Calculated properties

1. near-interfacial V_O defect containing 2 added H atoms, m-HfO$_{2}$(001) on a-SiO$_{2}$, 0.7 Å into the monoclinic HfO2 from interface 1: HSE06 (remark: one site in one model; shallow levels aren't counted; the passivant doesn't stay bonded at the defect; a nearby site is lower; a lower state of another sort isn't counted; its depth differs with its charge) thermodynamically stable charge state at E$_{F}$ = E$_{VBM}$ of monoclinic HfO$_{2}$ 4 e, stable charge with the Fermi level at the CBM of monoclinic HfO$_{2}$ -2 e